{"formula": "Ba (barium)", "sg": "Im-3m, no. 229", "case": "(001) plane strained biaxially by +3%", "xc": "r²SCAN", "electronic DOS in a window of about ±0.2 eV centered on the Fermi energy [states/eV per atom]": 1.290, "mean Fermi velocity ⟨vF⟩ [10⁵ m/s]": 3.723, "direction-averaged ωp [eV]": 2.745, "ωp (basal plane) [eV]": 2.782, "Drude plasma energy ħω_p along the c axis [eV]": 2.671, "⟨ρλ⟩ (orientational average) [10⁻¹⁶ Ω m²]": 27.45}
{"formula": "HfNb3P4", "sg": "Pm-3m, no. 221", "xc": "r²SCAN", "remark": "doubtful", "electronic DOS in a window of about ±0.2 eV centered on the Fermi energy [states/eV per atom]": 0.747}